Computed values

When Al in place of Ge or Si at the interface of SiO2 on Si0.5Ge0.5(001) (1.62×10¹⁴ per cm²) is calculated with DFT (r2SCAN) (remark: includes band bending; an idealized interface; this method failed its lab check), the electron potential energy step due to the dopant, SiO2 side minus Si0.5Ge0.5 side is 0.64 eV.
When the a-SiO2–GaPt interface is calculated with r2SCAN with HSE06 band edges (remark: a learned potential made the glass; doubtful), the Φ_Bp is 4.896 eV.
When Pt(111) on a rutile-structured SiO2(110) substrate is calculated with r2SCAN+rVV10 with HSE06 band edges, the Φ_Bn is 4.48 eV. As measured, Pt on SiO2 (amorphous) has a Schottky barrier for electrons of 4.5 eV (film, metal-SiO2-Si(100) tunnel diodes, oxide 2-4 nm, mean value, C-V curves).
We ran r2SCAN+rVV10 on Rh(001) on TaN(10−11) (ε-TaN structure) (remark: this method failed its lab check) and found that its interfacial cleavage energy is 4.28 J/m^2, its work of adhesion (limited to the metal's work of cohesion) is 4.28 J/m^2 and its Young–Dupré contact angle is 67 °.
We ran r2SCAN+rVV10 with HSE06 band edges on the rhombohedral TlBiS2(0001)/hexagonal WS2(0001) interface and found that its VBM of TlBiS2 relative to WS2 is 0.95 eV.
When the 4H-SiC–a-B2Hf2O7 interface is calculated with r2SCAN with hybrid band edges (remark: a learned potential made the glass; this method failed a lab check: barrier for electrons), the conduction-band offset ΔE_c (B2Hf2O7 relative to 4H-SiC) is 1.735 eV.
When β-Ga2O3(001) covered by TaSi2 is calculated with r2SCAN with HSE06 band edges (remark: this method failed its lab check), the Φ_Bn is 0.30 eV and the Φ_Bp is 3.88 eV.
We ran DFT (r2SCAN) on the a-ZrO2–crystalline W3HfN4 interface, with 4.5 interfacial O atoms per nm² (remark: a learned potential made the glass) and found that its separated-electrode WF is 6.032 eV.
When the hexagonal BN(0001)/tetragonal CaHI(001) interface is calculated with r2SCAN+rVV10 with HSE06 band edges, the VBM of BN relative to CaHI is -0.14 eV and the CBM of BN relative to CaHI is 1.46 eV.
When P-4m2 HgCdTe2(001) [zincblende (100)] on Fm-3m SrSe(100) is calculated with r2SCAN+rVV10 with HSE06 band edges, the VBM of HgCdTe2 relative to SrSe is 0.70 eV and the CBM of HgCdTe2 relative to SrSe is -1.81 eV.
When R3m InGaZnO4(11-20) on P63/mmc BN(0001) is calculated with r2SCAN+rVV10 with HSE06 band edges, the VBM of InGaZnO4 relative to BN is -0.22 eV and the CBM of InGaZnO4 relative to BN is -2.75 eV.
We ran DFT (r2SCAN) on SiGe(110) covered by YAu and found that its interface energy is 0.25 J/m^2.